{"compound": "tetragonal lead titanate", "space_group": "No. 99", "system": "-0.8% uniaxial deformation along [001]", "method": "GW (G0W0 from PBE)", "calculated smallest valence-to-conduction band gap at the same k-point [eV]": 4.433}
{"compound": "HgMgSeTe", "space_group": "R3m", "system": "+4.5% shear strain between [11-20] and [0001]", "method": "GW (G0W0 from PBE)", "calculated smallest valence-to-conduction band gap at the same k-point [eV]": 0.850}
{"compound": "BaSrNBr", "space_group": "R3m", "system": "+2.4% uniaxial strain along [0001], other dimensions held", "method": "HSE06@PBE", "calculated smallest valence-to-conduction band gap at the same k-point [eV]": 2.699}
{"compound": "wurtzite silicon carbide", "system": "initialized in the wurtzite phase", "method": "HSEsol", "calculated smallest valence-to-conduction band gap at the same k-point [eV]": 4.988, "measured": "SiC (cubic, F-43m): smallest direct gap = 6.0 eV (300 K)"}
{"compound": "ordered Sr0.5Ca0.5F2", "space_group": "No. 129", "method": "vdW-DF-cx", "calculated smallest valence-to-conduction band gap at the same k-point [eV]": 7.043}
{"compound": "SnTiCd2O6", "space_group": "No. 146", "system": "+1% equibiaxial strain in (0001)", "method": "r2SCAN", "calculated smallest valence-to-conduction band gap at the same k-point [eV]": 2.854}
{"compound": "CdCsN3O6", "space_group": "No. 146", "method": "GW (G0W0 from PBE)", "calculated smallest valence-to-conduction band gap at the same k-point [eV]": 5.109}
{"compound": "ordered Mg0.6Zn0.4O", "space_group": "No. 166", "system": "+2.25% shear deformation between [1-100] and [11-20]", "method": "vdW-DF2", "calculated smallest valence-to-conduction band gap at the same k-point [eV]": 2.291}